PBE+D3(BJ) run on HfZrV2Te8 (P2/m) finished: formation energy = -0.55 eV/atom
GGA-PBE run on Ba3Al2Si2 (Immm) finished: formation energy = -0.38 eV/atom
PET-MAD-S 1.6 (machine-learned potential) run on Cd10SeSTe8 (Pm) finished: formation energy = -0.60 eV/atom
SevenNet-0+D3(BJ) (machine-learned potential) run on beta-tellurium dioxide (Pbca), atomically thin sheet, 1 layer finished: formation energy = -1.04 eV/atom
GGA-PBEsol run on PbSn4Se5 (I4/mmm) (remark: doubtful: it includes the strain energy of another functional's geometry) finished: formation energy = -0.47 eV/atom
SevenNet-l3i5+D3(BJ) (machine-learned potential) run on BiSbSe3 (R3m) finished: formation energy = -0.34 eV/atom
GGA-PBE run on Sn2PbGeSi8 (Cm) (remark: doubtful: it includes the strain energy of another functional's geometry) finished: formation energy = 0.20 eV/atom
AM05 run on MgZn2-type BaMg2 (remark: doubtful: it includes the strain energy of another functional's geometry) finished: formation energy = -0.13 eV/atom; vs experiment: formation enthalpy = -6.4 kJ/mol, or -0.022 eV/atom (MgZn2 type (C14), 298 K)
GGA-PBEsol run on Ru2Co3Rh (P3m1) finished: formation energy = 0.16 eV/atom
DFT-LDA run on CdHg3SeSTe2 (Cm) finished: formation energy = -0.24 eV/atom
SevenNet-l3i5 (machine-learned potential) run on La2GaAlO6 (I4/m) finished: formation energy = -2.99 eV/atom
PET-OMat-S+D3(BJ) (machine-learned potential) run on Cd8TeSe6S (F-43m) finished: formation energy = -0.53 eV/atom
PET-MAD-S 1.6 (machine-learned potential) run on La3In (Fm-3m) finished: formation energy = -0.28 eV/atom
r2SCAN+rVV10 run on Hf2TiC3 (Cmmm) (remark: doubtful: it includes the strain energy of another functional's geometry) finished: formation energy = -1.07 eV/atom
GGA-PBE run on BaTeS2 (P-421m) finished: formation energy = -1.07 eV/atom
GGA-PBE run on indium arsenide (Pa-3) finished: formation energy = -0.14 eV/atom; vs experiment: InAs (F-43m): formation enthalpy = -13.5 kcal/mol, or -0.293 eV/atom (298 K)